HSE06 run on orthorhombic Cd2HgS2Te in Imm2 finished: unit-cell parameter a = 4.334 Å, unit cell dimension b = 12.98 Å, c = 6.091 Å, density = 5.983 g/cc, mean distance to the closest neighbouring atom = 2.599 Å, shortest interatomic distance = 2.554 Å
r²SCAN run on orthorhombic V2TaNbO8 in Immm finished: atomic volume = 11.0 Å³/atom
PBEsol run on Ni2GaGeO6 in R3, Al substituting for Ga, 1 in 4 finished: energy of substitution = -2.83 eV
PBEsol run on triclinic LiHFeAsO5 in P-1, N incorporated on the O sublattice (NO) (site 4 of 5), 1 in 20 (remark: not the ground state; doubtful: the cells may be in different spin or electronic states, so their differences needn't come from the stated change) finished: energy of substitution = 3.40 eV
mBEEF run on tetragonal Y4SiAs2Se in I-4m2, P incorporated on the As sublattice (PAs) (site 2 of 2), 1 in 8 finished: average DOS within approximately ±0.4 eV of the Fermi level = 0.134 states/eV per atom
r²SCAN run on tetragonal Ti2VGe2 in P4/mbm, (101) slab, 6.2 Å film finished: mean distance to the closest neighbouring atom = 2.529 Å, separation of the film's two opposite outermost atomic planes = 5.651 Å, shortest interatomic distance = 2.470 Å
optPBE-vdW run on Ag7Cu3 in P4mm, (110) surface, 4.0 Å film finished: workfunction = 4.55 eV
PBEsol run on tetragonal Y2Au2Pb in P4_2/mnm, (100) slab, 4.0 Å film finished: surface energy σ = 1.20 J m⁻²